First-principles data

NbWC2 (space group P4/mmm); PET-OMat-S (machine-learned potential); cell volume per atom: 11 Å³ per atom
SnPt₂S₂Se₄ (space group C2), two-dimensional structure, 1L; DFT-r2SCAN; ionization potential (IP): 6.3 eV
SrCu2As2 (space group I4/mmm), Zn substituting for Cu, 1 in 10; DFT-r2SCAN; length of lattice vector a: 4.151 Å; c: 11.22 Å; average bond length at the dopant site (4 nearest neighbors): 2.513 Å; atomic volume change ΔΩ/Ω_0: 1.804 %
Al₆NP₂As₃ (space group Cm); DFT-r2SCAN; electron effective mass: 0.24 m_e
MgZnO₂(11-20) surface (space group R3m), 8.0 Å thick; DFT-r2SCAN; electron affinity: 3.2 eV
PbSnI₄, two-dimensional structure; HSEsol; electron affinity: 3.9 eV
CrSiTeS2, sheet; SevenNet-l3i5 (machine-learned potential) (remark: not the ground state); formation energy per atom: -0.5 eV atom⁻¹
Al₂PAs (space group Cm); PBEsol0; calculated band gap: 2.7 eV
hafnium zirconate (HfZrO₄) (space group P2₁/m), (010) face, 7.1 Å thick; DFT (LDA); ionization potential (IP): 6.0 eV
InVC₂ (space group Cm), at a (11-20) biaxial strain of +1.5%, indices referred to the ordered structure's axes; AM05; calculated maximum bandgap in the neighbourhood of the Fermi energy: 0.597 eV; calculated ε(lowest unoccupied) − ε(highest occupied): 0.597 eV
α-caesium chloride(110) surface (space group Pm-3m), 5.7 Å thick; PBE+D3(BJ); ionization potential (IP): 5.5 eV [experiment: CsCl (Pm-3m): ionisation energy 7.71 eV (photoelectric threshold)]
Sn₃GeO₈ (space group Pmmm), Al_Sn (site 1 of 3), substitution level 1/6; DFT-PBEsol; length of lattice vector a: 3.103 Å; length of lattice vector b: 6.563 Å; c: 6.607 Å; average bond length at the dopant site (6 nearest neighbors): 1.964 Å; atomic volume change ΔΩ/Ω_0: -2.908 %
GeBiSbSe4 (space group R3m), sheet, 2 layers; rev-vdW-DF2; ⟨d_NN⟩: 2.812 Å; vertical distance between the top and bottom atoms: 23.72 Å; avg. interlayer spacing: 13.17 Å
Rb₂PtC₂ (space group P-3m1); HSE06@PBE; calculated band gap: 1.9 eV
Ge₂BiSbTe₅(010) surface (space group Cm), 9.1 Å thick; DFT-HSE06; calculated minimum direct band gap: 0.517 eV
InGaAlP3 (space group P3m1); HSE06@PBE; calculated band gap: 1.9 eV
Ge5Si3 (space group P3m1); DFT-PBE; length of lattice vector a: 3.986 Å; c: 13.08 Å
GeSiO₄ (space group Cmmm), Al_Si, substitution level 1/4; DFT-PBEsol; length of lattice vector a: 6.144 Å; length of lattice vector b: 6.150 Å; c: 2.814 Å; average bond length at the dopant site (6 nearest neighbors): 1.887 Å; atomic volume change ΔΩ/Ω_0: 1.854 %
W₃MoSi₈ (space group Immm); PET-MAD-S 1.6 (machine-learned potential) (remark: without LO-TO splitting); highest-frequency Γ mode without LO–TO splitting: 446 cm⁻¹
SnWS₂TeSe (space group P3m1); rVV10 (remark: doubtful: the cell and its end members may not have kept one structure); energy relative to the composition-weighted average of SnWS₂Se₂ and SnWS₂Te₂ in their P3m1 forms: 49.66 meV per atom
Bi2Te3 (space group R-3m), sheet, 1 layer; vdW-DF-C09; electron affinity: 4.3 eV [experiment: Bi2Te3 (R-3m): electron affinity 5.2 eV]
Al₃As₂Sb (space group P3m1); DFT-PBEsol; calculated minimum direct band gap: 0.648 eV
Pb₂Be₂MgS₅(100) surface (space group C2/m), 12.9 Å thick; DFT-PBEsol; electron affinity: 4.6 eV
hcp elemental ruthenium(0001) surface (space group P6₃/mmc), 12.7 Å thick; DFT-PBEsol; E_vac − E_F: 5.1 eV [experiment: work function 5.4 eV (hcp, single crystal, (0001) face)]
ZnCuF₄ (space group I4/mcm); DFT-PBE; cell volume per atom: 11 Å³ per atom
V₂HfSi(110) surface (space group Fm-3m), 6.5 Å thick; MACE-MPA-0 (machine-learned potential); surface energy σ: 1.8 J m-2
rock-salt hafnium(III) nitride(001) surface, 11.3 Å thick; DFT-PBE (remark: doubtful: it includes the strain energy of another functional's geometry); surface energy σ: 1.4 J m-2
GeSi₉C₂ (space group Pm); DFT-PBEsol; length of lattice vector a: 6.270 Å; length of lattice vector b: 3.553 Å; c: 8.772 Å
LiAuAsCl (space group Pmmn), neutral Au-on-Cl antisite, 32-atom cell, from the pure elements; PBE+D3 (remark: doubtful: it includes the strain energy of another functional's geometry); formation enthalpy: 3.0 eV
ZrGeO4 (space group I41/a), (001) surface, 5.3 Å film; DFT-r2SCAN; ⟨d_NN⟩: 1.832 Å; film thickness measured between the outermost atomic centers: 4.380 Å; shortest interatomic distance d_min: 1.781 Å
NbWS₂Se₂ (space group P-6m2), Sb_W, Sb doping level: 25%; DFT-PBE (remark: doubtful); density of electronic states g(E) within roughly 0.4 eV on either side of the Fermi level: 0.539 states/eV per atom
AgAu₃As₄O₁₂ (space group C2); DFT-PBE; cell volume per atom: 21 Å³ per atom